{"formula": "bare (111)-oriented copper surface", "case": "I atom (bonded to 3 Cu of the surface) of adsorbed atomic I, θ = 1.14 nm⁻²", "xc": "r2SCAN+rVV10", "bond length I-Cu (to the surface) [Å]": 2.65, "height above the adsorbate-free surface's top heavy atom [Å]": 2.2}